Task: estimate the r²SCAN+D3(BJ) result for CdSbI (P21/m).
Answer: average electron effective mass 0.16 m0

Task: estimate the PBEsol result for tetragonal C1 Cd1 N2 (I$\bar{4}$2d, no. 122).
Answer: average electron effective mass 0.83 m0

Q: What does r²SCAN+rVV10 give for monoclinic Cl2 La2 O3 Pb2 S1 (Pm, no. 6)?
A: The average electron effective mass is 0.79 m0.

Q: What does mBJ give for hexagonal Ba1 C1 Cs1 F1 O3 (P$\bar{6}$m2, no. 187)?
A: The average electron effective mass is 1.05 m0.

Q: What does LDA give for tetragonal Cs1 In2 Nb1 Te4 (I$\bar{4}$2m, no. 121)?
A: The average electron effective mass is 0.77 m0.

Q: What does HSE06 give for NbPtGa (F-43m)?
A: The average electron effective mass is 0.18 m0.

Q: What does PBEsol+D3(BJ) give for orthorhombic Lu2 S2 Te1 (Immm, no. 71)?
A: The average electron effective mass is 0.31 m0.

Task: estimate the r2SCAN result for monoclinic Ga1 In1 S2 Te1 (Cc, no. 9).
Answer: average electron effective mass 0.26 m0

Task: estimate the PBEsol result for orthorhombic La1 N2 O1 Ta1 (Pmc2$_{1}$, no. 26).
Answer: average electron effective mass 0.52 m0

Q: What does PBEsol give for rhombohedral Ba1 Na4 Sb2 (R$\bar{3}$m, no. 166)?
A: The average electron effective mass is 0.10 m0.

Task: estimate the EV93 result for rhombohedral At1 Ca2 O6 Rb1 (R$\bar{3}$, no. 148).
Answer: average electron effective mass 0.87 m0

Q: What does r2SCAN give for orthorhombic Ga5 N3 O3 (Pmm2, no. 25)?
A: The average electron effective mass is 0.24 m0.

Q: What does PBEsol give for rhombohedral Cl6 In2 Mg1 Pb1 (R3, no. 146) (remark: doubtful)?
A: The average electron effective mass is 0.64 m0.

Task: estimate the r²SCAN+D4 result for Cs3KAuI2Cl (Pm).
Answer: average electron effective mass 0.68 m0

Task: estimate the r2SCAN result for rhombohedral ordered Hf$_{0.75}$Ti$_{0.25}$S$_{2}$ (R$\bar{3}$m, no. 166).
Answer: average electron effective mass 0.34 m0

Q: What does r²SCAN+D4 give for LaBrI2 (Cmcm)?
A: The average electron effective mass is 2.31 m0.

Q: What does r²SCAN+SOC give for triclinic Ag2 Al2 Cd1 S8 Zn3 (P1, no. 1)?
A: The average electron effective mass is 0.22 m0.

Task: estimate the PBEsol result for monoclinic Ba1 S2 Sn1 (Pm, no. 6).
Answer: average electron effective mass 0.31 m0

Q: What does r2SCAN give for rhombohedral Cd1 Cl6 Na2 Sn1 (R3, no. 146)?
A: The average electron effective mass is 0.78 m0.

Task: estimate the HISS result for tetragonal Hg4 Se2 Te3 Zn1 (I$\bar{4}$m2, no. 119).
Answer: average electron effective mass 0.04 m0

Q: What does r2SCAN give for orthorhombic Br3 I2 Nb1 Rb2 Se1 (Fmm2, no. 42) (remark: doubtful)?
A: The average electron effective mass is 1.30 m0.

Task: estimate the PBEsol result for BaHN (Pnma).
Answer: average electron effective mass 0.44 m0

Q: What does r²SCAN+D4 give for rhombohedral H1 Na1 Te1 Zn1 (R$\bar{3}$m, no. 166)?
A: The average electron effective mass is 0.31 m0.

In experiments on SrO (Fm-3m) at ambient pressure, the electron mass is 0.77 m_e (polaron, Hall mobility).
Task: estimate the AM05 result for rocksalt SrO (Fm$\bar{3}$m, no. 225) (at 12 GPa).
Answer: average electron effective mass 0.48 m0